Computed values

According to r²SCAN, CGeMn<sub>2</sub>Y (Cmcm, orthorhombic) has a computed energy gap of 0.00 eV.

At the r²SCAN level, SnGeTe2 (R3m) (no spin) shows a computed energy gap of 0.50 eV.

At the r²SCAN level, MnNiZr (Amm2, orthorhombic) shows a computed energy gap of 0.00 eV.

At the HSE level, Ba<sub>4</sub>Hf<sub>3</sub>S<sub>10</sub> (I4/mmm, tetragonal) shows a computed energy gap of 1.44 eV.

When TeZn (cubic, F-43m) is measured, the band gap is 2.26 eV (300 K). According to DD-r2SCANH with spin-orbit coupling, TeZn (P6<sub>4</sub>22, hexagonal) has a computed energy gap of 1.39 eV.

At the HSE level, Zn(N3)2 (P21/c) shows a computed energy gap of 4.91 eV.

At the DD-r2SCANH with spin-orbit coupling level, GaO (Imm2, orthorhombic) shows a computed energy gap of 3.82 eV.

Experimentally, Ga2S4Sr (orthorhombic, Fddd) has a band gap of 4.4 eV. According to HSE, Ga<sub>2</sub>S<sub>4</sub>Sr (Cccm, orthorhombic) has a computed energy gap of 3.85 eV.

According to HSE, Rb3(SeH)Se (P21/c) has a computed energy gap of 2.34 eV.

According to r²SCAN, HoK<sub>2</sub>O<sub>8</sub>PW (Ibca, orthorhombic) (remark: 4f levels left out) has a computed energy gap of 5.06 eV.

According to HSE, YBiTe3 (R3m) has a computed energy gap of 1.45 eV.

At the r2SCAN+rVV10 level, Hg<sub>4</sub>In<sub>2</sub>MgTe<sub>8</sub> (I-4m2, tetragonal) shows a computed energy gap of 0.79 eV.

At the r²SCAN level, Ba3Ir2O7 (I4/mmm) shows a computed energy gap of 0.00 eV.

According to HSE, K<sub>2</sub>N<sub>2</sub>O<sub>5</sub> (P1, triclinic) has a computed energy gap of 4.30 eV.

At the HSE level, B<sub>6</sub>Ba<sub>6</sub>CrO<sub>18</sub>Y (R-3, rhombohedral) shows a computed energy gap of 5.35 eV.

According to G0W0 with spin-orbit coupling, Mg<sub>5</sub>S<sub>4</sub>Se (I4/mmm, tetragonal) has a computed energy gap of 4.39 eV.